DFT results

Q: What does DFT-PBEsol give for SiGe [#186]?
A: The single-crystal elastic constant C33 is 179.2 GPa, the single-crystal elastic constant C44 is 48.89 GPa, the VRH Poisson's ratio is 0.215, the Vickers hardness (empirical model) is 8.612 GPa, the longitudinal sound velocity v_l (polycrystalline) is 6.317 km/s and the transverse elastic wave velocity in the polycrystal is 3.805 km/s.

Q: What does DFT (LDA) give for ZrRuSi [#189]?
A: The density of electronic states g(E) within roughly 0.2 eV on either side of the Fermi level is 0.475 states/eV per atom.

Q: What does DFT-PBEsol give for CsK₂Au₃Sb₂ [#166]?
A: The single-crystal elastic constant C13 is 15.97 GPa, the single-crystal elastic constant C33 is 40.11 GPa, the single-crystal elastic constant C44 is 15.05 GPa, the median energy of optical excitations is 2.515 eV, the VRH Poisson's ratio is 0.275 and the longitudinal sound velocity v_l (polycrystalline) is 2.306 km/s.

Task: estimate the DFT-PBEsol result for InMn₂Rh₃ [#123] (+0.8% strain applied along the [001] axis).
Answer: avg. transverse strain ε_T -0.291 %

Q: What does DFT-r2SCAN give for BaBi₂S₆ [#162]?
A: The E_form is -0.44 eV per atom.

Task: estimate the DFT-PBEsol result for MgRuNi2C [P4/mmm].
Answer: single-crystal elastic constant C33 515.3 GPa, single-crystal elastic constant C44 95.45 GPa, VRH Poisson's ratio 0.283, longitudinal sound velocity v_l (polycrystalline) 6.911 km/s, transverse elastic wave velocity in the polycrystal 3.804 km/s and Debye temperature derived from elastic moduli 560.7 K

Q: What does DFT-PBEsol give for Li₄HF₃ [#221]?
A: The CBM effective mass is 1.25 m_e.

Task: estimate the DFT (LDA) result for Mo2TiSe3Te3 [Cm].
Answer: density of electronic states g(E) within roughly 0.2 eV on either side of the Fermi level 0.347 states/eV per atom